1. PdRh2Se4 (space group C2/m): r2SCAN meta-GGA unscreened plasma energy of free electrons 3.29 eV, least unscreened plasma energy over polarisations 2.67 eV, lowest plasmon 20.42 eV, plasmonic quality −ε1/ε2 at 633 nm 0.01, sunlight absorbed by an opaque piece 46 %, daylight through a 10 nm film 28 %
2. TiZn (space group Pmma): r2SCAN meta-GGA unscreened plasma energy of free electrons 3.44 eV, least unscreened plasma energy over polarisations 2.81 eV, lowest plasmon 14.57 eV, sunlight absorbed by an opaque piece 45 %, daylight through a 10 nm film 19 %, width of hyperbolic range 0.00 eV
3. MgO$_{5}$Pb$_{2}$ (space group Cmcm): HSE06 hybrid DFT calculated band gap 1.44 eV
4. GeLaPtZn$_{2}$ (space group Imm2): r2SCAN meta-GGA unscreened plasma energy of free electrons 4.89 eV, least unscreened plasma energy over polarisations 4.55 eV, lowest plasmon 13.74 eV, plasmonic quality −ε1/ε2 at 633 nm 0.16, sunlight absorbed by an opaque piece 43 %, daylight through a 10 nm film 33 %
5. CrSeCl (space group P3m1): r2SCAN+rVV10 other spins edge below the valence band top 0.09 eV, other spins edge above the conduction band bottom 0.56 eV
6. C$_{2}$HgO$_{6}$Rb$_{2}$ (space group C2/m): r2SCAN + spin-orbit coupling valence spin splitting 0.00 meV, valence spin splitting coefficient α 0.00 eV Å, conduction spin splitting 0.00 meV, conduction spin splitting coefficient α 0.00 eV Å
7. AlBaGaSe$_{4}$ (space group P4/nbm): r2SCAN+rVV10 quadrupole coupling size (Ga) 7.04 MHz, highest NQR line (Ga) 3.52 MHz, field gradient Vzz (Al) -0.40 ×10²¹ V/m², field gradient's asymmetry (Al) 0.00, quadrupole coupling size (Al) 1.41 MHz, highest NQR line (Al) 0.424 MHz
8. Mn$_{2}$NbTi (space group P4/mmm): r2SCAN meta-GGA states at the Fermi level 0.50 per eV per atom
9. Na2CeSnBr8 (space group P2/m): r2SCAN+rVV10 site moments (Ce) 0.76 μB
10. CrSe$_{4}$Te (space group C2/m): r2SCAN+rVV10 largest spin moment within a sphere 2.74 μB
11. H$_{5}$KMgNa$_{2}$ (space group Immm): r2SCAN meta-GGA mean Bader basin volume (K) 21.2 Å³, mean Bader basin volume (Na) 10.0 Å³, mean Bader basin volume (Mg) 5.8 Å³, mean Bader basin volume (H) 15.6 Å³
12. Ba$_{2}$LaMnTe$_{5}$ (space group Cmc2$_{1}$): r2SCAN+rVV10 shifted to the HSE06 gap calculated onset above band gap 0.05 eV, onset of direct absorption at 10 per μm 0.96 eV, efficiency of an ideal solar cell 0.5 μm thick by direct absorption 23.1 %